{"compound": "wurtzite GaN with Zn on 8.33% of the cation sites and Ti on 8.33% of the cation sites", "system": "(0001) film at 0% biaxial strain, one quasi-random Ga40Zn4Ti4N48 cell, uniform polarization reversal through the layered hexagonal structure", "method": "r2SCAN+rVV10", "mean displacement of the anion sublattice relative to the cation sublattice [Å]": 1.258, "path-averaged Z* per anion [e]": -2.99}
{"compound": "polar orthorhombic (Pca21) ZrO₂", "system": "(101) film, ε_biax = +2%, homogeneous ferroelectric switching, layer-swapping path (polar to spacer, spacer to polar)", "method": "r2SCAN+rVV10", "mean displacement of the anion sublattice relative to the cation sublattice [Å]": 0.528, "path-averaged Z* per anion [e]": -1.95}
{"compound": "wz-AlN:Zn,Hf with 16.7% Zn and 16.7% Hf as percentages of all cation sites", "system": "(0001) film, +1% biaxial strain, Al₃₂Zn₈Hf₈N₄₈ SQS cell, homogeneous polarization switching via the h-BN-like structure", "method": "r2SCAN+rVV10", "mean displacement of the anion sublattice relative to the cation sublattice [Å]": 1.089, "path-averaged Z* per anion [e]": -3.00}
{"compound": "polar orthorhombic (Pca21) HfO2 with Y on 6.25% of the cation sites and Nb on 6.25% of the cation sites", "system": "(001) film at 0% biaxial strain, one quasi-random Hf28Y2Nb2O64 cell, uniform polarization reversal with oxygen crossing the cation planes, through Pbcm", "method": "r2SCAN+rVV10", "mean displacement of the anion sublattice relative to the cation sublattice [Å]": 0.694, "path-averaged Z* per anion [e]": -2.03}